DFT results

| Crystal | Space group | System | Functional | Remark | Result | experiment |
|---|---|---|---|---|---|---|
| Al2Ni4TiSc | P4/mmm | - | GGA-PBEsol | - | min. optical phonon freq. at Γ (imag. as negative) 115.1 cm⁻¹ | - |
| ordered CdGe0.5Si0.5Sb2 | I-4 | - | r²SCAN | - | atomic volume 31.0 Å³/atom | - |
| HfCu2P2 | P-3m1 | at a pressure of 4 GPa | r2SCAN+rVV10 | - | density of states N(E) averaged over approximately EF ± 0.2 eV 0.105 states/eV per atom | - |
| AlB4N5 | R3m | (0001) in-plane biaxial strain of +0.5% | r²SCAN | - | min. optical phonon freq. at Γ (imag. as negative) 184.3 cm⁻¹; directionally averaged lattice thermal conductivity κL at 300 K 177.2 W/(m·K); κL (⊥ c, 300 K) 228.4 W/(m·K); κl,avg (300 K, no isotope scattering) 213.8 W/(m·K) | - |
| ordered Mg0.4Cd0.2Zn0.4O | R3m | - | MACE-MPA-0 (machine-learned potential) | - | min. optical phonon freq. at Γ (imag. as negative) 47.65 cm⁻¹ | - |
| Pd3Ir3Ge2Si | P-6 | - | PET-OMAD-S (machine-learned potential) | - | elastic modulus C44 78.31 GPa; isotropic Poisson ratio (VRH) 0.382; longitudinal wave velocity of the polycrystalline aggregate 4.543 km/s; S-wave velocity of the polycrystalline material 1.985 km/s; Debye temperature from elastic constants 273.4 K | - |
| ordered Ba0.5Sr0.5ZnSi | P-3m1 | - | HSE12 | - | theoretical band gap Eg 0.00 eV | - |
| BiCuO2 | C2/m | - | r2SCAN+D4 | - | theoretical band gap Eg 1.34 eV | - |
| Cd4S2SeTe | I-4 | - | LDA | without LO-TO splitting | highest Γ-point phonon frequency 282 cm⁻¹ | - |
| Sr3OTe2 | P-3m1 | - | LDA | - | atomic volume 27.7 Å³/atom | - |
| titanium digermanide | I4/mmm | - | GGA-PBEsol | - | min. optical phonon freq. at Γ (imag. as negative) 138.8 cm⁻¹ | - |
| ordered Sr3Sn0.5Ge0.5O | Fm-3m | - | r²SCAN | - | atomic volume 26.5 Å³/atom | - |
| SnWO4 | Pnna | (100) biaxial strain, ε∥ = +2.25%, ε⊥ = 0 | HSE | doubtful: two programs disagree under PBEsol | theoretical minimum vertical band gap 2.671 eV | unstrained SnWO4 (β (cubic), P213): band gap = 2.7 eV (direct, approximate) |
| AlYLaCd | F-43m | - | HISS | - | atomic volume 27.2 Å³/atom | - |
| SrZrO3 | Pnma | +4.5% shear strain between [010] and [100] | rigid-ion Morse (force field) | - | total energy per atom referenced to zero strain 7.077 meV/atom; stress in shear 3.591 GPa | - |
| PSe2 | C2 | - | r2SCAN+D3(BJ) | - | min. optical phonon freq. at Γ (imag. as negative) 27.30 cm⁻¹ | - |